Compound	Space group	System	Functional	Remark	Result
A-type La$_{2}$O$_{3}$	-	Al$_{La}$-v$_{O}$ associate, charge +1, spin 1/2, on the O site with 6 La at a mean 2.73 Å, about Cs symmetry, nucleus: La with 6 O at 2.34 to 2.77 Å, 3.89 Å from the atom with the most spin, mean of 2 alike	r2SCAN on HSE06 geometries	-	net unpaired spin inside the atomic Voronoi polyhedron 0.153 electrons
monoclinic HfO2	P21/c	Ba on Hf's site next to W on Hf's site, charge +1, spin 1/2, about C1 symmetry, nucleus: Hf with 8 O at 2.02 to 2.88 Å, 2.17 Å from the atom with the most spin	r2SCAN on HSE06 geometries	a lower, rearranged state exists	net unpaired spin inside the atomic Voronoi polyhedron -0.007 electrons
3C-SiC	F-43m	vanadium (V, which isn't a vacancy) on Si's site, 3C polytype, charge -1, spin 1, about Td symmetry, nucleus: V with 4 C at 2.02 Å, part of the defect and with the most spin	HSE06	-	net unpaired spin inside the atomic Voronoi polyhedron 1.869 electrons; l = 0 projected spin population in the atom's PAW sphere 0.016 electrons; net p-electron spin within the atom's projector augmented-wave sphere 0.007 electrons; N$_{d}$↑ − N$_{d}$↓ in the atom's PAW sphere 1.807 electrons
m-ZrO$_{2}$	-	Cl$_{O}$-Hf$_{Zr}$ associate, charge 0, spin 1/2, on the O site with 3 Zr at a mean 2.09 Å, about C1 symmetry, nucleus: Zr with 7 O at 2.06 to 2.29 Å, 3.12 Å from the atom with the most spin	PBEsol on HSE06 geometries	-	net unpaired spin inside the atomic Voronoi polyhedron 0.159 electrons
zinc-blende Si$_{0.5}$Ge$_{0.5}$	-	Re$_{Si}$, an ordered alloy, charge 0, spin 1/2, about D2d symmetry, nucleus: Ge with 3 Si at 2.41 Å and 1 Re at 2.42 Å, 2.42 Å from the atom with the most spin, mean of 4 alike	DD-PBE0 on HSE06 geometries	-	net unpaired spin inside the atomic Voronoi polyhedron -0.001 electrons
HfZrO4	Pc	Co on Hf's site, polar orthorhombic phase, Hf and Zr in alternate (001) planes, charge 0, spin 5/2, about C1 symmetry, nucleus: Co with 6 O at 1.96 to 2.09 Å, part of the defect and with the most spin	DD-PBE0 on HSE06 geometries	a lower, rearranged state exists	net unpaired spin inside the atomic Voronoi polyhedron 3.178 electrons
zinc-blende GaP	F-43m	Mg$_{Ga}$-v$_{P}$ associate, charge +1, spin 1/2, about C3v symmetry, nucleus: P with 4 Ga at 2.32 to 2.39 Å, 2.32 Å from the atom with the most spin, mean of 3 alike	HSE06	this charge is never the stable one	net unpaired spin inside the atomic Voronoi polyhedron 0.017 electrons; net p-electron spin within the atom's projector augmented-wave sphere 0.007 electrons; N$_{d}$↑ − N$_{d}$↓ in the atom's PAW sphere 0.001 electrons
tetragonal TiSrO$_{3}$	-	Os$_{Ti}$, charge +1, spin 3/2, about C1 symmetry, nucleus: Ti with 6 O at 1.87 to 2.04 Å, 3.93 Å from the atom with the most spin, mean of 3 alike	DD-PBE0 on HSE06 geometries	some of the distortion may be the host's own	net unpaired spin inside the atomic Voronoi polyhedron 0.012 electrons
alpha-Al$_{2}$O$_{3}$	R-3c	C$_{Al}$-La$_{Al}$ associate, charge +2, spin 1/2, about C1 symmetry, nucleus: Al with 6 O at 1.84 to 1.97 Å, 3.75 Å from the atom with the most spin	r2SCAN on HSE06 geometries	-	net unpaired spin inside the atomic Voronoi polyhedron 0.013 electrons
monoclinic Ga$_{2}$O$_{3}$	-	Ca$_{Ga}$-Li$_{Ga}$ associate, charge -2, spin 1/2, on the Ga site with 4 O at a mean 1.84 Å and the Ga site with 6 O at a mean 2.00 Å, about C1 symmetry, nucleus: Ga with 4 O at 1.78 to 1.89 Å, 3.01 Å from the atom with the most spin	HSE06	-	net unpaired spin inside the atomic Voronoi polyhedron -0.001 electrons; net p-electron spin within the atom's projector augmented-wave sphere -0.001 electrons
wurtzite AlN	P6$_{3}$mc	Hf$_{Al}$-Zn$_{Al}$ associate, charge -1, spin 1/2, about Cs symmetry, nucleus: Hf with 5 N at 2.04 to 2.90 Å, part of the defect and with the most spin	r2SCAN on HSE06 geometries	-	net unpaired spin inside the atomic Voronoi polyhedron 0.313 electrons
α-Ge	-	Hg$_{Ge}$, at the measured lattice, charge 0, spin 1, about C3v symmetry, nucleus: Ge with 3 Ge at 2.42 to 2.44 Å and 1 Hg at 2.57 Å, 2.57 Å from the atom with the most spin, mean of 3 alike	r2SCAN on HSE06 geometries	the ground state is unsure; probably depends on the cell's size; sensitive to the k-mesh	net unpaired spin inside the atomic Voronoi polyhedron 0.164 electrons
rutile SnO$_{2}$	P4$_{2}$/mnm	Mn$_{Sn}$, charge 0, spin 3/2, about D2h symmetry, nucleus: Sn with 6 O at 2.05 to 2.08 Å, 3.15 Å from the atom with the most spin, mean of 2 alike	r2SCAN on HSE06 geometries	-	net unpaired spin inside the atomic Voronoi polyhedron 0.007 electrons
diamond cubic Si	Fd-3m	Au$_{Si}$-Sb$_{Si}$ associate, charge 0, spin 1, about C3v symmetry, nucleus: Si with 4 Si at 2.36 Å, 5.9 Å from the atom with the most spin, mean of 6 alike	DD-PBE0 on HSE06 geometries	the ground state is unsure	net unpaired spin inside the atomic Voronoi polyhedron 0.034 electrons
zinc-blende GaAs	-	Ga$_{As}$-Si$_{As}$ associate, charge +1, spin 1, about Cs symmetry, nucleus: As with 4 Ga at 2.42 to 2.47 Å, 4.03 Å from the atom with the most spin, mean of 2 alike	HSE06	the ground state is unsure	net unpaired spin inside the atomic Voronoi polyhedron 0.057 electrons; l = 0 projected spin population in the atom's PAW sphere 0.001 electrons; net p-electron spin within the atom's projector augmented-wave sphere 0.032 electrons; N$_{d}$↑ − N$_{d}$↓ in the atom's PAW sphere 0.001 electrons
zircon-type HfSiO$_{4}$	-	Co$_{Hf}$, charge -1, spin 2, about C2v symmetry, nucleus: Si with 4 O at 1.61 to 1.62 Å, 2.79 Å from the atom with the most spin	DD-PBE0 on HSE06 geometries	-	net unpaired spin inside the atomic Voronoi polyhedron 0.000 electrons
wurtzite GaN	P6$_{3}$mc	Ca$_{Ga}$-Fe$_{Ga}$ associate, charge 0, spin 2, about Cs symmetry, nucleus: Fe with 4 N at 1.82 to 1.95 Å, part of the defect and with the most spin	DD-PBE0 on HSE06 geometries	-	net unpaired spin inside the atomic Voronoi polyhedron 3.533 electrons
C	Fd-3m	Al on C's site next to O on C's site, charge 0, spin 1/2, about Cs symmetry, nucleus: C with 3 C at 1.48 to 1.50 Å, with the most spin	r2SCAN on HSE06 geometries	-	net unpaired spin inside the atomic Voronoi polyhedron 0.668 electrons
zinc-blende InP	F-43m	O$_{P}$-O$_{P}$ associate, charge +1, spin 1/2, about Cs symmetry, nucleus: P with 4 In at 2.56 to 2.63 Å, 4.46 Å from the atom with the most spin, mean of 2 alike	HSE06	this charge is never the stable one	net unpaired spin inside the atomic Voronoi polyhedron 0.018 electrons; l = 0 projected spin population in the atom's PAW sphere 0.002 electrons; net p-electron spin within the atom's projector augmented-wave sphere 0.007 electrons; N$_{d}$↑ − N$_{d}$↓ in the atom's PAW sphere 0.001 electrons
anatase TiO$_{2}$	-	Ni$_{Ti}$, charge +2, spin 1, about C2 symmetry, nucleus: Ni with 6 O at 1.84 to 1.86 Å, part of the defect, 1.84 Å from the atom with the most spin	r2SCAN on HSE06 geometries	a lower, rearranged state exists	net unpaired spin inside the atomic Voronoi polyhedron 0.107 electrons